Q: What does r2SCAN+U give for TiVO4 (P2/c)?
A: The density is 4.49 g/cm³ and the energy above competing phases is 25 meV/atom.

Q: What does r2SCAN+rVV10 give for BeBr₄Tl (#147)?
A: The density is 5.31 g/cm³, the energy above competing phases is 34 meV/atom and the cohesive energy is 2.92 eV/atom.